Calculated properties

an antipolar o-Hf0.5Zr0.5O2 (010) film (Pbca, freestanding, 6 cation layers thick) (cations ordered in alternating Hf and Zr planes, 2 HF added to each face of the 51 Å² surface cell, Miller indices for a 10.0 × 5.2 × 5.1 Å cell) was studied in r²SCAN+rVV10 (remark: not checked against measurements; sensitive to the arrangement of H), where its average cation Bader charge in cation layer 1 (counted from the surface with the higher vacuum level) equals 2.68 e, its average cation Bader charge in cation layer 2 (counted from the surface with the higher vacuum level) equals 2.67 e, its average cation Bader charge in cation layer 3 (counted from the surface with the higher vacuum level) equals 2.67 e, its average cation Bader charge in cation layer 4 (counted from the surface with the higher vacuum level) equals 2.67 e, its average cation Bader charge in cation layer 5 (counted from the surface with the higher vacuum level) equals 2.67 e and its average cation Bader charge in cation layer 6 (counted from the surface with the higher vacuum level) equals 2.67 e.